Calculated properties

r2SCAN+U+rVV10 predicts that cubic Fr2LiMoBr6 (Fm-3m) has a mean Bader charge on francium atoms of 0.86 e, a mean Bader charge on lithium atoms of 0.92 e, a mean Bader charge on molybdenum atoms of 1.57 e and a mean Bader charge on bromine atoms of -0.70 e.